Calculated properties

Nb₂IrPt₅ (I4/mmm), -3% uniaxial deformation along [100]
functional: DFT (PBEsol)
min. optical phonon freq. at Γ (imag. as negative): 67.90 cm⁻¹

alpha-NaFeO2-type SrHfN₂
functional: HSE06 hybrid DFT
calculated band gap: 1.2 eV

Cu₂HgSiSeS₂Te (Cm), -1.5% strain along [100], no Poisson relaxation
functional: HSE06 hybrid DFT
remark: without LO-TO splitting
highest optical phonon frequency at Γ: 482 cm⁻¹

HfSnO₄ (P2₁/c)
functional: r2SCAN meta-GGA
min. optical phonon freq. at Γ (imag. as negative): 90.81 cm⁻¹

CaSn₂Te₃ (P-3m1)
functional: r2SCAN+SOC
volume per atom: 33 Å³ per atom

CdSnZn2Te4 (I-4)
functional: DFT (PBEsol)
remark: doubtful: the cell is unstable against strain in DFT
c11: 51.67 GPa
c12: 37.35 GPa
c13: 35.26 GPa
c33: 44.21 GPa
c44: -9.07 GPa

Li₂SOH₂ (Pmn2₁)
functional: N12
electron effective mass: 0.60 m0

TaNb5S6 (P-31m), +1% biaxial strain in the (0001) plane
functional: r2SCAN meta-GGA
volume per atom: 16 Å³ per atom

SrCaNI (P-3m1), (0001) in-plane biaxial strain of -1%
functional: AM05
strain energy per atom: 1.821 meV/atom
direction-averaged in-plane stress σ_ip (positive for tension): -1.227 GPa

AlSb (aluminium antimonide) (P4₂/mnm), -1.5% uniaxial deformation along [110]
functional: r2SCAN meta-GGA
min. optical phonon freq. at Γ (imag. as negative): 18.15 cm⁻¹
average lattice thermal conductivity at 300 K: 18.54 W/mK
in-plane (⊥ c) lattice thermal conductivity at 300 K: 15.91 W/mK
phonon thermal conductivity along the c-axis at 300 K: 23.81 W/mK
κ_l,avg (300 K, no isotope scattering): 18.89 W/mK
lab value: AlSb (F-43m): thermal conductivity = 60 W/(m K) (298 K, undoped); unstrained AlSb (F-43m): thermal conductivity = 0.56 W/(cm K); unstrained AlSb (zincblende, F-43m): thermal conductivity = 0.56 W/(cm K) (polycrystal, 300 K, large grain)

Ga₄Se₃STe₂ (Cm)
functional: WC
remark: doubtful: it includes the strain energy of another functional's geometry
ΔE_mix vs. I41md Ga₂Se₂Te and I41md Ga₂S₂Te: 0.008 meV/atom

ZnPd2Al4 (Cmmm)
functional: r2SCAN meta-GGA
ρ: 5.900 g cm⁻³
nearest-neighbor distance averaged over all atoms: 2.581 Å
unit-cell parameter a: 6.178 Å
lattice parameter b: 8.446 Å
c lattice constant: 4.166 Å
⟨d_NN⟩ (Zn site, 12-fold coordination): 2.748 Å

beta-cristobalite SiO2 (I-42d), +2.4% shear strain between [110] and [001]
functional: HSE06 hybrid DFT
calculated band gap: 7.7 eV
lab value: unstrained SiO2 (quartz, P3121): band gap = 9.0 eV (approximate)

PbAg2Se2 (P-3m1)
functional: r2SCAN meta-GGA
volume per atom: 25 Å³ per atom

CaCuGeSi₂ (I4mm)
functional: MS2
formation enthalpy: -0.2 eV per atom

GaAl₃P₃As (Pmm2)
functional: DFT (PBEsol)
volume per atom: 21 Å³ per atom

Ga₅AsSb₄ (R3m)
functional: r2SCAN meta-GGA
volume per atom: 28 Å³ per atom

HfPtSSe3 (P3m1), at 3 GPa
functional: rVV10
min. optical phonon freq. at Γ (imag. as negative): 33.72 cm⁻¹

IrPdGe (P-62m)
functional: r2SCAN+SOC
calculated band gap: 0.0 eV

Zr₂Ir₃Cd₂ (R-3m)
functional: rMS-RPBEl
near-Fermi-level density of states (DOS, window half-width ≈ 0.2 eV): 0.505 states/eV per atom

KCdSbCl6 (P312), -1% biaxial strain in the (0001) plane
functional: optPBE-vdW
calculated band gap: 3.4 eV

Tl₃VO₄ (thallium(I) orthovanadate) (Imm2), -0.75% uniaxial deformation along [100]
functional: GW (G0W0@HSE06)
remark: doubtful: the step to a band edge, which was taken from another method's bands, may not hold here
calculated band gap: 3.8 eV

Na3Li3TePo2 (Imm2), +1.5% uniaxial strain along [001]
functional: DFT (PBEsol)
min. optical phonon freq. at Γ (imag. as negative): 40.91 cm⁻¹
average high-frequency dielectric constant: 5.221
direction-averaged n(0): 2.285

V₂Pd₂C (R-3m)
functional: HSE06 hybrid DFT
near-Fermi-level density of states (DOS, window half-width ≈ 0.2 eV): 0.676 states/eV per atom